Simulation summary

Formula & Symmetry & Case & experiment & Functional & Remark & Result \\
\hline
Mn$_{2}$GeBr$_{6}$ & P$\bar{3}$1m, no. 162 & - & - & SOGGA11-X & - & total magnetic moment per atom 1.1 μB/atom \\
Tl$_{3}$KI$_{4}$ & Cmmm, no. 65 & - & - & DFT-LDA & without LO-TO splitting & top zone-centre optical mode 125 cm^-1 \\
Cu$_{2}$Mo$_{2}$Nb$_{3}$ & R3m, no. 160 & - & - & PET-OMAD-S (machine-learned potential) & - & frequency of the lowest Γ-point optical mode (negative values denote imaginary frequencies) -62.01 cm^-1 \\
PbRh$_{2}$Cr & I4/mmm, no. 139 & ε$_{biax}$ = +1% in the (001) plane & - & DFT (PBEsol) & - & electronic density of states near the Fermi level (within about 0.4 eV) 0.626 states/eV per atom; highest spin magnetic moment among all atomic sites 2.842 Bohr magnetons; strain energy 2.150 meV per atom; mean in-plane stress (negative in compression) 2.009 GPa \\
MgCu2SiTe3S & Pc & - & - & hybrid DFT (HSE06) & - & lowest photon energy hν with α ≥ 10 μm⁻¹ 2.673 eV; reflectivity at 589 nm 27.89 %; refractive index at 589 nm 3.236; Im(ñ) at 589 nm 0.090; refractive index at 193 nm 2.230; Im(ñ) at 193 nm 2.114 \\
ZnSe & R3m, no. 160 & - & ZnSe (F-43m): electron mass = 0.16 m_e (298 K, density-of-states) & DFT (r2SCAN) & - & CBM effective mass 0.13 mₑ \\
In$_{2}$Ni$_{2}$Mg$_{3}$ & R$\bar{3}$m, no. 166 & - & - & DFT (r2SCAN) & - & ΔE$_{f}$ -0.2 eV/atom \\
MoRe$_{2}$Te$_{6}$ & C2/m, no. 12 & in the Ta$_{2}$MoTe$_{6}$ lattice & - & r²SCAN+rVV10 & - & mean nearest-neighbour (NN) spacing 2.662 Å; average distance from the Re site to its 8 nearest neighbors 2.859 Å \\